DFT results

Compound & Symmetry & Method & V/N [A^3/atom] \\
\hline
Pd2MnSc & #123 & DFT-r2SCAN & 16.1 \\